Calculated properties

r2SCAN meta-GGA gives Au-197 Moessbauer spectrometry of TiNiAu [I4mm] an Au Mössbauer ΔE_Q of -2.00 mm/s, a V_zz(Au) of -18.9 ×10²¹ V/m² and an EFG asymmetry (Au) of 0.00. r2SCAN meta-GGA gives La5V3O7S6 [Pmmn] a La 5d orbital occupancy per atom of 1.2, a barycentre of the filled part of the La 5d band referenced to the Fermi energy of -4.33 eV, a La 4f orbital occupancy per atom of 0.2, a barycentre of the filled part of the La 4f band referenced to the Fermi energy of -3.38 eV, a V 3d orbital occupancy per atom of 3.2 and a barycentre of the filled part of the V 3d band referenced to the Fermi energy of -3.34 eV.